Simulation summary

At the r2SCAN+rVV10 level, an F atom (in F3S; bonded to S; F-S 1.56 Å; one of 2 alike) of reacted SF4 (split into F3S (on O) and F (on Al)) on pristine (0001) facet of α-phase Al2O3 (adsorbate coverage of 0.73 per nm²) (remark: other products may be lower) shows a height along the surface normal, measured from the adsorbate-free slab's topmost heavy atom of 2.0 Å.
According to r2SCAN+rVV10, an F atom (bonded to Si of the surface; F-surface Si 1.59 Å) of reacted ClF3 (split into Cl (on Si) and 3 × F (on Si)) on Si0.5Ge0.5(100) slab with one Si-bound OH and one Ge-bound H per dimer, alternating between the two sides of the row (adsorbate coverage of 0.82 per nm²) (remark: one random arrangement of the alloy; other products may be lower) has a height along the surface normal, measured from the adsorbate-free slab's topmost heavy atom of 0.1 Å.